{"compound": "GeSc4Te7", "space_group": "P-3m1", "method": "rev-vdW-DF2", "harmonic average of the effective mass of holes over crystal directions [m₀]": 0.366}
{"compound": "zinc-blende ZnS", "space_group": "F-43m", "measured": "hole mass = 0.59 m_e (zincblende, 300 K)", "method": "PBEsol", "harmonic average of the effective mass of holes over crystal directions [m₀]": 0.354}
{"compound": "InGa5N6", "space_group": "P3m1", "system": "-1.5% (0001) biaxial strain", "method": "r²SCAN", "harmonic average of the effective mass of holes over crystal directions [m₀]": 0.606, "E_strain [meV/atom]": 7.147, "half-trace of the in-plane stress tensor (compression negative) [GPa]": -6.224}
{"compound": "AgAuF4", "space_group": "I4/mcm", "method": "PBE+D3(BJ)", "harmonic average of the effective mass of holes over crystal directions [m₀]": 3.059}
{"compound": "AuBr", "space_group": "I41/amd", "method": "AM05", "harmonic average of the effective mass of holes over crystal directions [m₀]": 0.578}
{"compound": "ZnGeO3", "space_group": "C2/c", "method": "PBE", "remark": "doubtful", "harmonic average of the effective mass of holes over crystal directions [m₀]": 6.381}
{"compound": "GeTi2O6", "space_group": "C2", "method": "AM05", "remark": "doubtful", "harmonic average of the effective mass of holes over crystal directions [m₀]": 2.789}
{"compound": "MgBiVO5", "space_group": "P21/c", "system": "+2.4% (001) biaxial strain", "method": "PBEsol", "remark": "doubtful", "harmonic average of the effective mass of holes over crystal directions [m₀]": 2.107}
{"compound": "Pb2BiTaO6", "space_group": "Pmm2", "method": "rev-vdW-DF2", "remark": "doubtful", "harmonic average of the effective mass of holes over crystal directions [m₀]": 1.367}
{"compound": "SnPtS4", "space_group": "C2/m", "system": "+3% (001) biaxial strain", "method": "GLLB-SC", "harmonic average of the effective mass of holes over crystal directions [m₀]": 0.754}
{"compound": "HfZrSnSiO8", "space_group": "Pmmm", "method": "PBEsol", "harmonic average of the effective mass of holes over crystal directions [m₀]": 2.274}
{"compound": "tetragonal rutile SnO2", "system": "+1% uniaxial deformation along [100]", "method": "PBE+D3", "harmonic average of the effective mass of holes over crystal directions [m₀]": 1.564}
{"compound": "ScInO3", "space_group": "R32", "method": "PW91", "harmonic average of the effective mass of holes over crystal directions [m₀]": 1.426}
{"compound": "WMo3S8", "space_group": "Pmm2", "system": "-1% (010) biaxial strain", "method": "GFN1-xTB (tight binding)", "remark": "doubtful: it relaxed to a cell whose proportions differ from the given one's by over 8%", "harmonic average of the effective mass of holes over crystal directions [m₀]": 1.015, "E_strain [meV/atom]": 2.232, "half-trace of the in-plane stress tensor (compression negative) [GPa]": -2.075}
{"compound": "CaHgF4", "space_group": "Cmmm", "method": "PBE+D3(BJ)", "remark": "doubtful", "harmonic average of the effective mass of holes over crystal directions [m₀]": 3.482}
{"compound": "TiSi2O6", "space_group": "C2", "system": "+1% (100) biaxial strain", "method": "PBEsol", "harmonic average of the effective mass of holes over crystal directions [m₀]": 2.626, "E_strain [meV/atom]": 0.065, "half-trace of the in-plane stress tensor (compression negative) [GPa]": 0.407}
{"compound": "Sn7ZnO8", "space_group": "Cm", "system": "uniaxial ε_[100] = +2%, ε⊥ = 0", "method": "LDA", "harmonic average of the effective mass of holes over crystal directions [m₀]": 2.280}
{"compound": "InF3", "space_group": "R-3c", "method": "PBE+D3(BJ)", "remark": "doubtful", "harmonic average of the effective mass of holes over crystal directions [m₀]": 3.086}
{"compound": "NaCuH2S2", "space_group": "Pccm", "system": "-0.5% (010) biaxial strain", "method": "PBE", "remark": "doubtful", "harmonic average of the effective mass of holes over crystal directions [m₀]": 1.481}
{"compound": "SnSiO4", "space_group": "P2", "system": "+2% biaxial strain parallel to (001), zero out-of-plane strain", "method": "PBE", "remark": "doubtful", "harmonic average of the effective mass of holes over crystal directions [m₀]": 8.751}
{"compound": "InGa2Al3N6", "space_group": "Cm", "system": "-0.5% uniaxial deformation along [001]", "method": "PBEsol", "harmonic average of the effective mass of holes over crystal directions [m₀]": 0.712, "E_strain [meV/atom]": 0.297, "tension-positive uniaxial stress [GPa]": -1.541}
{"compound": "ScCu2InO4", "space_group": "P2/m", "system": "+1% biaxial strain parallel to (001), zero out-of-plane strain", "method": "revPBE", "remark": "doubtful", "harmonic average of the effective mass of holes over crystal directions [m₀]": 4.325}
{"compound": "anatase TiO2", "space_group": "I41/amd", "system": "-1% (110) biaxial strain", "measured": "unstrained TiO2 (anatase, I41/amd): hole mass = 0.8 m_e", "method": "r²SCAN+rVV10", "remark": "doubtful", "harmonic average of the effective mass of holes over crystal directions [m₀]": 1.429}
{"compound": "ZrSiO4", "space_group": "C2", "system": "at p = 4 GPa", "method": "vdW-DF-cx", "harmonic average of the effective mass of holes over crystal directions [m₀]": 2.761}
{"compound": "ScInGa2O6", "space_group": "R3", "method": "r²SCAN", "remark": "doubtful", "harmonic average of the effective mass of holes over crystal directions [m₀]": 1.983}
{"compound": "In2GaN3", "space_group": "I4/mmm", "system": "in the unit cell of Sc2GaN3", "method": "WC", "harmonic average of the effective mass of holes over crystal directions [m₀]": 0.886}
{"compound": "Sn4Se3S5", "space_group": "Cm", "system": "+1.5% biaxial strain in the (001) plane", "method": "PBE+D3(BJ)", "harmonic average of the effective mass of holes over crystal directions [m₀]": 0.535, "E_strain [meV/atom]": 4.120, "half-trace of the in-plane stress tensor (compression negative) [GPa]": 1.842}
{"compound": "cubic CsPbF3", "system": "-1.5% uniaxial deformation along [001]", "method": "PBEsol", "harmonic average of the effective mass of holes over crystal directions [m₀]": 0.311, "E_strain [meV/atom]": 1.112, "tension-positive uniaxial stress [GPa]": -1.516}
{"compound": "Th2N2BrCl", "space_group": "P21/m", "system": "+3% biaxial strain in the (001) plane, other dimensions held", "method": "r²SCAN", "remark": "doubtful", "harmonic average of the effective mass of holes over crystal directions [m₀]": 1.147}
{"compound": "AuAlO2", "space_group": "R-3m", "method": "revPBE", "harmonic average of the effective mass of holes over crystal directions [m₀]": 0.458}
{"compound": "orthorhombic tridymite (SiO2)", "space_group": "C2221", "system": "+1% uniaxial deformation along [100]", "method": "PBEsol", "remark": "doubtful", "harmonic average of the effective mass of holes over crystal directions [m₀]": 2.223}
{"compound": "K2TaSbO6", "space_group": "P4/mmm", "method": "rSCAN", "remark": "doubtful", "harmonic average of the effective mass of holes over crystal directions [m₀]": 1.223}